{"compound": "SiO2/Si(001) structure after nitridation", "system": "Si atom (bonded to 1 O at 1.68 Å and 3 Si at 2.32 to 2.36 Å; 1.2 Å into the Si from the interface) in a stack", "method": "HSE06", "remark": "one small model of the interface", "ground-state intrinsic atomic orbital charge q_IAO of Si [e]": 0.45}